1. BaNa9 (P-6m2), (11-20) surface, 7.8 Å film: PBE electronic density of states near the Fermi level (within about 0.2 eV) 0.663 states/eV per atom
2. molybdenum digermanide (MoGe2) (Pnma, #62), (1 0 0) facet, 9.5 Å thick film: r²SCAN electronic density of states near the Fermi level (within about 0.2 eV) 0.524 states/eV per atom
3. diniobium carbide (Nb2C), (100) surface slab, thickness of about 11 Å, with substitution of the outermost Nb by W: r²SCAN electronic density of states near the Fermi level (within about 0.2 eV) 0.564 states/eV per atom
4. (11-20) Al3C3Zn surface (R3m, #160), 6.8 Å thick film: LDA electronic density of states near the Fermi level (within about 0.2 eV) 0.424 states/eV per atom
5. (11-20) CHfNTi surface (R3m, #160), 4.7 Å thick film: PBEsol electronic density of states near the Fermi level (within about 0.2 eV) 0.348 states/eV per atom
6. Si3C2Ge (I-4m2), (100) surface, 8.1 Å film: r²SCAN electronic density of states near the Fermi level (within about 0.2 eV) 0.182 states/eV per atom
7. WP2 (C2/m), (100) surface, 3.7 Å film: PW91 electronic density of states near the Fermi level (within about 0.2 eV) 0.565 states/eV per atom
8. Ag2Al2Cu, (001) surface slab, ~9 Å thick ({110} of the parent tetragonal lattice), outermost Ag replaced by Pt: optB88-vdW electronic density of states near the Fermi level (within about 0.2 eV) 0.425 states/eV per atom
9. (1 1 0) MoNiSi surface (F-43m, #216), 9.9 Å thick film: PBE electronic density of states near the Fermi level (within about 0.2 eV) 1.075 states/eV per atom, DOS spin polarization near E_F 44.66 %, maximum local spin moment 0.711 μB
10. (11-20) HfMoN2 surface (P-6m2, #187), 9.1 Å thick film: r²SCAN electronic density of states near the Fermi level (within about 0.2 eV) 0.514 states/eV per atom
11. GeSiSn (Ima2, #46): r²SCAN electronic density of states near the Fermi level (within about 0.2 eV) 0.051 states/eV per atom
12. platinum (Pt), (111) surface slab, slab thickness of about 9 Å: PBE electronic density of states near the Fermi level (within about 0.2 eV) 1.927 states/eV per atom
13. (1 0 0) PdPtSi2 surface (Pmn21, #31), 7.1 Å thick film: PBE electronic density of states near the Fermi level (within about 0.2 eV) 0.385 states/eV per atom
14. (0 1 0) MoSi2Ti surface (P21/m, #11), 8.0 Å thick film: PBEsol electronic density of states near the Fermi level (within about 0.2 eV) 0.811 states/eV per atom
15. N3Nb2 (P-3m1, #164): LDA electronic density of states near the Fermi level (within about 0.2 eV) 0.361 states/eV per atom
16. HfS2Se2Sn (P2/m, #10), two-dimensional structure, layer count 1: LDA (VWN) electronic density of states near the Fermi level (within about 0.2 eV) 0.206 states/eV per atom
17. (0 1 0) AsPTa2 surface (Imm2, #44), 8.4 Å thick film: LDA electronic density of states near the Fermi level (within about 0.2 eV) 0.640 states/eV per atom
18. NiPtSi2 (Pmc21, #26): LDA electronic density of states near the Fermi level (within about 0.2 eV) 0.230 states/eV per atom
19. (11-20) WC-type niobium nitride surface, 10.2 Å thick film: r²SCAN electronic density of states near the Fermi level (within about 0.2 eV) 0.432 states/eV per atom
20. L10 GaMn: PBE electronic density of states near the Fermi level (within about 0.2 eV) 0.460 states/eV per atom, ⟨v_F⟩ 5.247 10⁵ m/s, DOS spin polarization near E_F -26.00 %, maximum local spin moment 2.464 μB
21. (1 0 0) CN2Nb4 surface (I-4m2, #119), 6.6 Å thick film: r2SCAN+SOC electronic density of states near the Fermi level (within about 0.2 eV) 0.484 states/eV per atom
22. niobium monoxide (NbO) (Pm-3m, #221), (1 1 0) facet, 10.9 Å thick film: PBEsol electronic density of states near the Fermi level (within about 0.2 eV) 0.571 states/eV per atom
23. Ge2HSn2, two-dimensional structure: PBEsol electronic density of states near the Fermi level (within about 0.2 eV) 0.026 states/eV per atom
24. (0 0 1) LaMnSi2 surface (Cmcm, #63), 10.0 Å thick film: LDA electronic density of states near the Fermi level (within about 0.2 eV) 0.665 states/eV per atom, DOS spin polarization near E_F -14.53 %, maximum local spin moment 2.530 μB
25. CoPtSi4 (R-3m): PBEsol electronic density of states near the Fermi level (within about 0.2 eV) 0.195 states/eV per atom
26. Au2InGa2 (P63/mmc), (0001) surface, 19.7 Å film: r²SCAN (remark: doubtful) electronic density of states near the Fermi level (within about 0.2 eV) 0.392 states/eV per atom
27. K, (001) film, about 8 Å thick, with Pb for the outermost K: PW91 (remark: doubtful) electronic density of states near the Fermi level (within about 0.2 eV) 1.305 states/eV per atom
28. SSeV (P63mc, #186): PBE+D3(BJ) electronic density of states near the Fermi level (within about 0.2 eV) 0.785 states/eV per atom
29. TaNi3 (Pmmn), (001) surface, 13.5 Å film: r²SCAN electronic density of states near the Fermi level (within about 0.2 eV) 0.566 states/eV per atom
30. (1 1 0) Al2CoNi surface (P4/mmm, #123), 4.0 Å thick film: PBEsol electronic density of states near the Fermi level (within about 0.2 eV) 0.806 states/eV per atom
31. (1 0 0) Ag3Pd surface (I4/mmm, #139), 8.2 Å thick film: revPBE electronic density of states near the Fermi level (within about 0.2 eV) 0.283 states/eV per atom
32. (1 0 0) AsInPd2 surface (Pmn21, #31), 3.5 Å thick film: LDA electronic density of states near the Fermi level (within about 0.2 eV) 0.664 states/eV per atom